DFT results

At the ωB97M-V/SMD//B3LYP-D4 with 12 explicit outer waters level, the aqueous-phase ligand exchange between [MoOF(OH)$_{2}$(H$_{2}$O)$_{2}$] and HF yielding [MoOF$_{2}$(OH)(H$_{2}$O)$_{2}$] + H$_{2}$O (remark: not checked against measurements, and ωB97M-V/SMD's mean absolute error on binding constants is 1.8 log units) shows a log K$_{eq}$ at 25 °C of 3.3 and a standard Gibbs free energy of reaction at 25 °C of -18.8 kJ mol⁻¹.